DFT-PBEsol predicts that the (11-20) surface of Nb2W3Mo4 (space group P-3m1) (8.9 Å film) has a surface energy of 3.16 J/m2.
WC gives a (100) slab of LaYBC₂ (space group I4mm) (5.6-Å-thick slab) (remark: doubtful: it includes the strain energy of another functional's geometry) a surface energy of 1.82 J/m2.
DFT (r2SCAN) gives a (001) slab of chlorargyrite (silver chloride) (10.9-Å-thick slab) a surface energy of 0.22 J/m2.
SCAN+rVV10 gives a (110) slab of monoclinic tungsten diphosphide (8.7-Å-thick slab) (remark: doubtful: it includes the strain energy of another functional's geometry) a surface energy of 1.64 J/m2.
BLYP predicts that a (101) slab of SrAl₂Te₄ (space group P4/nbm) (7.7-Å-thick slab) (remark: doubtful: it includes the strain energy of another functional's geometry) has a surface energy of 0.28 J/m2.
hybrid DFT (HSE06) gives the (100) surface of GaAlAsSb (space group Pmm2) (10.5 Å film) a surface energy of 0.63 J/m2.
hybrid DFT (HSE06) predicts that a (001) slab of TiNiSi-type TiPtGe (3.7-Å-thick slab) (remark: doubtful: it includes the strain energy of another functional's geometry) has a surface energy of 1.92 J/m2.
DFT (LDA) gives a (110) slab of VMnAl₂ (space group F-43m) (4.1-Å-thick slab) (remark: doubtful: it includes the strain energy of another functional's geometry) a surface energy of 2.71 J/m2.
hybrid DFT (HSE06) predicts that a (10-10) slab of MoVC₂ (space group P-3m1) (12.4-Å-thick slab) (remark: doubtful: it includes the strain energy of another functional's geometry) has a surface energy of 2.07 J/m2.
DFT (r2SCAN) predicts that the (010) surface of TaNbMo2 (space group Cmm2) (11.4 Å film) has a surface energy of 2.69 J/m2.
hybrid DFT (HSE06) gives the (101) surface of AgBiOSe (space group P4/nmm) (3.7 Å film) a surface energy of 0.35 J/m2.
mBEEF gives a (110) slab of Cs₂HgF₆ (space group Fm-3m) (9.6-Å-thick slab) (remark: doubtful: it includes the strain energy of another functional's geometry) a surface energy of 0.17 J/m2.
PET-OMat-S (machine-learned potential) predicts that a (101) slab of YbPb (space group P4/mmm) (8.3-Å-thick slab) has a surface energy of 0.57 J/m2.
DFT-PBEsol predicts that a (11-20) slab of Y₂SSeH₂ (space group P-3m1) (5.6-Å-thick slab) has a surface energy of 1.24 J/m2.
PET-OMat-S+D3(BJ) (machine-learned potential) gives a (110) slab of K₅HBr₄ (space group I4/mmm) (13.0-Å-thick slab) a surface energy of 0.17 J/m2.
DFT (r2SCAN) predicts that a (101) slab of Ti₅Se₄ (space group I4/m) (12.9-Å-thick slab) has a surface energy of 1.41 J/m2.
hybrid DFT (HSE06) predicts that a (110) slab of Nb₂VMo (space group Fm-3m) (8.9-Å-thick slab) (remark: doubtful: it includes the strain energy of another functional's geometry) has a surface energy of 2.54 J/m2.
DFT-PBEsol predicts that a (010) slab of Ti₄W (space group P2₁/m) (6.9-Å-thick slab) has a surface energy of 2.18 J/m2.
hybrid DFT (HSE06) predicts that a (11-20) slab of TaNb₂C₂ (space group R-3m) (4.7-Å-thick slab) (remark: doubtful: it includes the strain energy of another functional's geometry) has a surface energy of 3.43 J/m2.
LAK gives a (010) slab of GeSiO₄ (space group Pc) (21.2-Å-thick slab) (remark: doubtful: it includes the strain energy of another functional's geometry) a surface energy of 1.72 J/m2.
DFT-PBEsol predicts that a (10-10) slab of LuAgSn (space group P6₃mc) (8.0-Å-thick slab) has a surface energy of 1.41 J/m2.
DFT-PBEsol predicts that a (010) slab of Ti₄CuSi₄ (space group C2/m) (5.4-Å-thick slab) has a surface energy of 2.59 J/m2.
hybrid DFT (HSE06) predicts that a (11-20) slab of AgCu (space group R-3m) (8.3-Å-thick slab) (remark: doubtful: it includes the strain energy of another functional's geometry) has a surface energy of 1.01 J/m2.
AM05 gives a (010) slab of Y₂PdCuAl₄ (space group Amm2) (10.6-Å-thick slab) (remark: doubtful: it includes the strain energy of another functional's geometry) a surface energy of 1.70 J/m2.
PBEsol+D3(BJ) predicts that a (100) slab of BaSe₂S (space group P-42₁m) (3.5-Å-thick slab) (remark: doubtful: it includes the strain energy of another functional's geometry) has a surface energy of 0.68 J/m2.
DFT (r2SCAN) predicts that a (100) slab of YPd₃Au₄ (space group Immm) (9.9-Å-thick slab) has a surface energy of 1.36 J/m2.
PBEsol+U gives a (101) slab of SrCo₂N₂ (space group I4/mcm) (12.1-Å-thick slab) (remark: doubtful: it includes the strain energy of another functional's geometry) a surface energy of 1.25 J/m2.
DFT-PBEsol gives a (311) slab of NbRh₃ (space group Pm-3m) (3.5-Å-thick slab) a surface energy of 3.06 J/m2.
DFT (LDA) predicts that a (010) slab of LaY₃S₆ (space group P2₁/m) (7.9-Å-thick slab) (remark: doubtful: it includes the strain energy of another functional's geometry) has a surface energy of 0.94 J/m2.
HSE12 gives the (100) surface of LaPdAuGe2 (space group P4/nmm) (6.6 Å film) (remark: doubtful: it includes the strain energy of another functional's geometry) a surface energy of 1.21 J/m2.
DFT-PBEsol predicts that a (100) slab of SrPd₂InSn (space group P4/nmm) (7.0-Å-thick slab) has a surface energy of 0.92 J/m2.
vdW-DF3-opt1 gives a (100) slab of WPtNi₂ (space group I-4m2) (3.6-Å-thick slab) (remark: doubtful: it includes the strain energy of another functional's geometry) a surface energy of 2.84 J/m2.